First-principles data

[r²SCAN+U] LiV2SiO6 (C2): total magnetic moment per atom = 0.00 μB per atom
[r²SCAN] U2TaWN6 (C2/m): total magnetic moment per atom = 0.00 μB per atom
[r²SCAN+D4] AgCd2Xe2I5 (Cm): total magnetic moment per atom = 0.00 μB per atom
[r²SCAN] manganese gallium ruthenium oxide MnGaRuO₆ (#102): total magnetic moment per atom = 0.00 μB per atom
[r²SCAN] copper cadmium aluminum telluride CuCd₂AlTe₄ (#82): total magnetic moment per atom = 0.00 μB per atom
[r²SCAN] iridium copper germanide IrCuGe (#43): total magnetic moment per atom = 0.00 μB per atom
[GGA-PBE] Ti₄V₂Cu₃ intermetallic (#139): total magnetic moment per atom = 0.00 μB per atom
[r²SCAN] KGaF₄ (potassium tetrafluorogallate) (#63): total magnetic moment per atom = 0.00 μB per atom
[r²SCAN+rVV10] OsSBr₉ (#1): total magnetic moment per atom = 0.00 μB per atom
[r²SCAN] bismuth gold sulfide BiAuS₂ (#166): total magnetic moment per atom = 0.00 μB per atom
[r²SCAN] Fr₂GeH₆ (#186): total magnetic moment per atom = 0.00 μB per atom
[r²SCAN] rock-salt indium phosphide (#225): total magnetic moment per atom = 0.00 μB per atom
[r²SCAN] LaAgAu intermetallic (#44): total magnetic moment per atom = 0.00 μB per atom
[r²SCAN] lithium copper oxide LiCu₂O₂ (#63): total magnetic moment per atom = 0.00 μB per atom
[r²SCAN+rVV10] RaAl₂Po₄ (#66): total magnetic moment per atom = 0.00 μB per atom
[r²SCAN+rVV10] LiInSi₂Se₆ (#43): total magnetic moment per atom = 0.00 μB per atom
[r²SCAN] KFeF₄ (potassium tetrafluoroferrate(III)) (#166): total magnetic moment per atom = 0.28 μB per atom
[r²SCANh] MgCd2WO6 (C2/m): total magnetic moment per atom = 0.00 μB per atom
[r²SCAN] magnesium copper silicide Mg₃Cu₂Si (#164): total magnetic moment per atom = 0.00 μB per atom
[GGA-PBE] Ti₃V₂B₄C₃ (#164): total magnetic moment per atom = 0.00 μB per atom
[r²SCAN] potassium nickel phosphide K₂NiP₂ (#63): total magnetic moment per atom = 0.00 μB per atom
[r²SCAN+D4] (HCl)(C₆HO₂Cl₃) (#1): total magnetic moment per atom = 0.00 μB per atom
[r²SCAN] CaZn₂Sn₂ intermetallic (#139): total magnetic moment per atom = 0.00 μB per atom
[HSE] NaLi5F6 (C2/m): total magnetic moment per atom = 0.00 μB per atom
[GGA-PBE] Cs2KAgTe (Cmc21): total magnetic moment per atom = 0.00 μB per atom
[r²SCAN] Tl₃VO₄ (thallium(I) orthovanadate) (#160): total magnetic moment per atom = 0.00 μB per atom
[GGA-PBE] calcium palladium oxide CaPd₂O₄ (#88): total magnetic moment per atom = 0.00 μB per atom
[HSE] cesium beryllium oxide Cs₂Be₂O₃ (#199): total magnetic moment per atom = 0.00 μB per atom
[r²SCAN+rVV10] LiErTe2 (R-3m) (remark: 4f moments left out): total magnetic moment per atom = 0.00 μB per atom
[r²SCAN] calcium iridium germanide Ca₆Ir₂Ge (#140): total magnetic moment per atom = 0.12 μB per atom
[r²SCAN] Na2CuFe3O8 (C2/m) (remark: the magnetic order is undecided): total magnetic moment per atom = 0.00 μB per atom
[r²SCAN+U] barium lead cobalt oxide BaPbCo₂O₆ (#149): total magnetic moment per atom = 0.00 μB per atom